crystal  space group  case  method  N(E) within ~0.4 eV of E_F [states/eV per atom]
ScCu6Si2  P4/mmm  substitutional Lu on the Sc site, substituted fraction x = 1/4  r2SCAN+SOC  0.323
VMo2  Cmcm  neutral Mo on the vanadium site, supercell size: 36 atoms  DFT (PBEsol)  0.574